Calculated properties

At the PBE0-D3(BJ)//ωB97X-D3(BJ) level, the protonolysis reaction W(CH3O)Cl4(g) + CH3OH(g) → W(CH3O)2Cl3(g) + HCl(g) (remark: the same calculation in ωB97M-V missed its lab check on activation energies; the saddle lies below the separated products; strong spin-orbit coupling is left out) shows an activation enthalpy at 298 K relative to the separated reactants on the doublet surface of -23.0 kJ/mol. According to RPBE ΔSCF on r2SCAN+rVV10 geometries, a surface Ru atom (bonded to 3 H and 9 Ru, and to N of the adsorbate; 0.2 Å above the adsorbate-free surface's top heavy atom) beside intact adsorbed (3-aminopropyl)triethoxysilane on Ru(0001) surface with a monolayer of hydrogen adsorbed at fcc hollow sites (θ = 0.63 nm⁻²) (remark: its lab check passed, but had no case like this; at best metastable, as a reacted form is lower) has a binding energy of the Ru 3d5/2 photoemission line (zero at the Fermi level, calibrated using one measured line) of 279.99 eV and a Ru 3d5/2 binding energy shift relative to the substrate peak of -0.01 eV. According to r2SCAN on HSE06 geometries, Al_Si-H_i in zircon-type ZrSiO4 (charge +1, spin 1/2, about C1 symmetry, nucleus: O with 1 Si at 1.63 Å and 2 Zr at 2.12 to 2.33 Å, 2.85 Å from the atom with the most spin) has an integrated spin magnetization in the atom's Voronoi volume of 0.032 electrons. At the r2SCAN meta-GGA level, an O atom (bonded to 1 In, 1 Ga and 1 Zn; 3.72 Å from the defect) at interstitial H (charge +1; as a hydroxyl; nearest metals Zn at 2.4 Å, Zn at 2.4 Å, Zn at 2.5 Å, In at 2.7 Å and Zn at 2.8 Å) in non-crystalline In–Ga–Zn oxide with [In]:[Ga]:[Zn] = 1:1:2 (remark: not checked against measurements; a learned potential made the glass; includes a lasting rearrangement of the glass; without the cell's charged background, about 0.2 eV higher per unit of positive charge; with the core hole its sign may differ) shows an initial-state contribution to the O 1s binding energy shift from the average over O atoms in the defect-free film of -0.23 eV and an initial-state ΔBE(O 1s) vs. the same atom without the defect of 0.11 eV. At the DFT (PBEsol) level, a single Al adatom at an A-type step on Al(111) with Sb in every other edge site (remark: the same calculation in r2SCAN+rVV10 missed its lab check on barriers; the adatom is metastable, as it's lower once it enters or rearranges the surface; the added element's arrangement is assumed) shows a diffusion barrier for hops on the terrace above the step of 0.054 eV, an energy barrier for hops parallel to the step, at its lower edge of 0.240 eV, an activation energy for hopping down over the step edge, starting at the upper edge of 0.481 eV, an EES (hopping), descent saddle relative to terrace saddle of 0.582 eV, an activation energy for step descent via the exchange mechanism, starting at the upper edge of 0.039 eV and an ES barrier for descent by exchange, E_saddle(step) − E_saddle(terrace) of 0.139 eV. According to DD-PBE0 on HSE06 geometries, C_Si-Zr_Si in α-quartz silicon(IV) oxide (P3221) (charge +1, spin 1/2, about C1 symmetry, nucleus: O with 1 C at 1.30 Å and 1 Si at 1.69 Å, 2.74 Å from the atom with the most spin) has a Fermi contact hyperfine coupling a_iso of ¹⁷O of -9.00 MHz, an electron–nuclear dipolar coupling constant T for ¹⁷O (A∥ = A_iso + 2T) of -2.05 MHz, a quadrupolar coupling constant χ of oxygen-17 of -9.11 MHz and an integrated spin magnetization in the atom's Voronoi volume of 0.011 electrons. According to r2SCAN meta-GGA, interstitial B in BN (F-43m) (charge -1, Cs but nearly C2v symmetry, local vibrational mode: the 2nd highest of 3, mostly of atoms other than the defect's B) has a harmonic frequency of 1542 cm⁻¹, a harmonic wavenumber ν̃ after ¹¹B → ¹⁰B isotope substitution of the defect boron atom of 1543 cm⁻¹ and a harmonic frequency ω with nitrogen-15 substituted for one nitrogen-14 atom at a distance of 1.32 Å from the defect's boron of 1514 cm⁻¹. At the r2SCAN+rVV10 level, the Ge_Bi defect in rhombohedral dibismuth tritelluride shows a net atomic charge of Ge from Bader analysis, defect charge state -1 of 0.42 e.